When CH3C(N)NC(CH2)CH2O adsorbed on Cu(111) is calculated with rev-vdW-DF2 (remark: this method missed its lab check), the formation energy with CH4(g), H2O(g), NH3(g) and H2(g) as reference species is 6.93 eV.